Calculated properties

amorphous InGaZnO4, Zn atom (neighbours O at 1.87, 1.99, 2.00 and 2.02 Å; H at 1.84 Å; nearest metal Zn at 2.82 Å; 1.84 Å from the defect) at an O vacancy holding two H (charge +1; as two H on metals; the missing O was bonded to 2 In, 1 Ga and 1 Zn; nearest metals Ga at 2.1 Å, In at 2.2 Å, Zn at 2.3 Å, In at 2.5 Å and Zn at 3.2 Å) by r²SCAN (remark: a learned potential made the glass; the structure isn't a minimum in HSE06; this form is never the stable one in HSE06) => net s spin on the atom (in its PAW sphere) -0.012 electrons, net p spin on the atom (in its PAW sphere) -0.004 electrons, net d spin on the atom (in its PAW sphere) 0.083 electrons